First-principles data

Compound	Symmetry	System	Theory	Remark	Result
LaAu2ZnAl(1 0 0)	I-4m2, no. 119	4.2 Å slab	hybrid DFT (HSE06)	doubtful: it includes the strain energy of another functional's geometry	specific surface energy 1.2 J m⁻²
TaCo2Ni	P4/mmm	neutral Co-on-Ni antisite, 32-atom cell	r2SCAN+rVV10	-	N(E) within ~0.4 eV of EF 0.361 states/eV per atom; near-EF spin polarization -66.47 %; net μ_spin per cell 7.943 μB; maximum local spin moment 0.691 μB
NbMn2S6	-	O substituting for S (next to 1 Mn and 2 Nb) in a sheet, 1 in 18	r2SCAN+rVV10	doubtful	work function 5.5 eV
Fr2TlRhF6	Fm-3m, no. 225	point defect Pb_Tl, 1 of 4 replaced	hybrid DFT (HSE06)	doubtful: it includes the strain energy of another functional's geometry	substitution energy 1.5 eV